PBEsol gives the band of the Si-H stretch of SiH2 bonded to C and Ge (2 modes per cell) at the reacting site after the step SiH3CH3(g) → SiH2CH3* + H* (at the two atoms of one dimer (bare Si and bare Ge)) on adsorbate-free Si(001)-(2x1) (computational cell 2.4 nm² in area) (remark: the product may have lower forms) a mean bond distance of the stretching bonds of 1.501 Å.
PBEsol predicts that the band of the antisymmetric C-H stretch of CH3 bonded to Si (6 modes per cell) at the reacting site after the step O-H* + SiMe3(OEt) → O-SiMe3* + EtOH on amorphous SiO$_2$ with 4.1 OH/nm² (computational cell 1.5 nm² in area) (remark: one small patch, and a learned potential made the glass; the product may have lower forms) has a mean bond distance of the stretching bonds of 1.104 Å.